Simulation summary

* Ge(100)-(2×1):Cl with one Cl per dimer atom, etch step (*Ge)2GeCl2 + HF(g) → (*Ge)GeCl2F + *GeH (HF breaking the Ge-Ge back bond; once the site has reacted with 1 Cl2), computational cell spanning 1.28 nm² in the surface plane: HSE06-D3(BJ)//r2SCAN+rVV10 (remark: not checked against measurements; includes the strain of a crowded layer) energy change on adsorption of the intact reactant (negative if bound) -0.24 eV, energy of reaction (infinitely separated reactants to product) -0.58 eV
* β-Si$_3$N$_4$(0001) surface with 6.0 NH$_2$/nm² and 6.0 NH/nm², reaction N-H* + Si3H8 → N-SiH2(SiH3)* + SiH4 (first ligand exchange), calculated in a cell of 1.50 square nanometers: r2SCAN+rVV10 (remark: not checked against measurements) energy change on reactant adsorption (adsorbed minus separated) -0.47 eV, energy of reaction ΔE$_r$ (reactants and products both separated) -0.61 eV, net energy change from isolated reactants to isolated products at the most favorable site examined -0.70 eV, E(adsorbed products before desorption) − E(separated reactants) -0.86 eV, energy required to desorb the gaseous product 0.25 eV